Computed values

Task: estimate the SevenNet-l3i5 (machine-learned potential) result for CaAg2GeSi [No. 107].
Answer: volume per atom 20.2 Å3/atom

Q: What does DFT-r2SCAN give for VCo2 [C2/m] (remark: doubtful)?
A: The volume per atom is 11.5 Å3/atom.